With DFT (PBEsol), we obtain for tetragonal Hf2CrN3 (I4/mmm, tetragonal) a magnetic moment per atom of 0.40 μB per atom.

With hybrid DFT (HSE06), we obtain for Sn substituting for Cu (site 1 of 2) in Cu3PS4 (Pmn21) (1 in 12) (remark: doubtful: it includes the strain energy of another functional's geometry) a substitution energy E_sub of 2.63 eV.

Calculations on CdHg4STe4 (Imm2) with Stillinger-Weber (force field) yield a volume per atom of 31.8 Å3/atom.

Calculations on the (001) surface of MgHf5Ir6 (Immm) (13.0 Å film) with hybrid DFT (HSE06) (remark: doubtful: it includes the strain energy of another functional's geometry) yield a surface energy of 2.20 J/m^2.

Calculations on tetragonal CoRuNiGa3 (I4/mmm, tetragonal) with PET-OMat-S (machine-learned potential) yield a shear modulus (VRH average) of 66.30 GPa, a Hill-averaged Young's modulus of 176.2 GPa, a largest normal-mode wavenumber at the simulation cell's Brillouin-zone center of 254.7 cm^-1, an enthalpy of mixing ΔH_mix from the P4/mmm end members Co2NiGa3 and Ru2NiGa3 of -0.751 meV/atom, a Poisson's ratio from the Hill-averaged bulk and shear moduli of 0.329 and an aggregate compressional wave velocity VP of 5.299 km/s.

With DD-r2SCANH, we obtain for PbFCl-type CaHCl (P4/nmm, tetragonal) a theoretical largest energy gap near the Fermi level of 6.330 eV and a theoretical energy gap between occupied and unoccupied states of 6.330 eV.

With DFT-LDA, we obtain for a neutral Fe vacancy in FeRh2Al3 (P4/mmm) (24-atom cell, from the pure elements) (remark: doubtful: it includes the strain energy of another functional's geometry) a defect formation enthalpy ΔHf of 1.21 eV.

Calculations on Mn substituting for Nb in HfNb2Mo3 (P4/mmm) (1 in 8) with r2SCAN-L yield a substitution energy E_sub of 0.73 eV.

With r2SCAN+rVV10, we obtain for the (010) surface of Y2IrNi (Amm2) (7.7 Å film) a surface energy of 1.62 J/m^2.

With DFT (r2SCAN), we obtain for a neutral In-on-Er antisite in Heusler ErPd2In (32-atom cell) (remark: doubtful) a DOS near EF (about ±0.4 eV) of 1.163 states/eV per atom.

With DFT-LDA, we obtain for Ga_Al (site 2 of 4) in trigonal In2Al4As5Sb (P3m1, trigonal) (1 in 16) (remark: doubtful: it includes the strain energy of another functional's geometry) a substitution energy E_sub of 0.40 eV.

Calculations on the (11-20) surface plane of rhombohedral Eu2PI (R-3m, rhombohedral) (8.5 Å film) with DFT (PBEsol) yield a DOS near EF (about ±0.2 eV) of 2.458 states/eV per atom, a spin polarisation in the vicinity of the Fermi level of 99.75 % and a largest local magnetic moment (spin contribution) of 6.848 μ_B.

Calculations on trigonal CdHg2ZnS4 (P3m1, trigonal) with r2SCAN+rVV10 (remark: doubtful: it includes the strain energy of another functional's geometry) yield a heat of formation of -0.56 eV/atom.

Calculations on the (100) surface of Zr4NbN4 (I4/m) (10.6 Å film) with DFT (r2SCAN) yield a nearest-neighbor distance averaged over all atoms of 2.164 angstrom, a z_max − z_min of the slab's atomic positions of 9.958 angstrom and a closest atom–atom distance of 2.066 angstrom.

Calculations on neutral N_i in hexagonal Ta2Nb2VN5 (P-6m2, hexagonal) (40-atom cell) with DFT (PBEsol) yield a DOS near EF (about ±0.4 eV) of 0.177 states/eV per atom.

With DFT (PBEsol), we obtain for neutral F_i in trigonal MgCrF6 (P312, trigonal) (24-atom cell) a DOS near EF (about ±0.4 eV) of 0.459 states/eV per atom, a spin polarisation in the vicinity of the Fermi level of 99.91 %, a cell spin magnetic moment of 5 μ_B and a largest local magnetic moment (spin contribution) of 1.504 μ_B.